Calculated properties

formula & symmetry & method & remark & alloy formation enthalpy from the I4/m parent compounds GeSe and SnSe [meV atom⁻¹] \\
\hline
SnGeSe₂ & Cm & PET-OMat-S (machine-learned potential) & doubtful: it includes the strain energy of another functional's geometry & 7.514 \\